Computed values

- free-standing (001) slab of monoclinic (P21/c) Hf0.5Zr0.5O2 with 6 cation layers, Hf/Zr alternating planes, 2×1 cell, bare surfaces, 2 In_Hf and 1 V_O per 53 Å² cell, dopants in the surface cation layer of the face whose vacuum level was lower before doping: r²SCAN+rVV10 (remark: not checked against measurements) average effective coordination number (ECN) of indium atoms 4.3, average In–ligand distance in the first coordination shell 2.078 angstrom, average net Bader charge per In atom 1.89 e, minimum distance between indium atoms 3.81 angstrom, shortest In–V_O distance 2.29 angstrom, mean Δ(bond vector) far from dopants 0.01 angstrom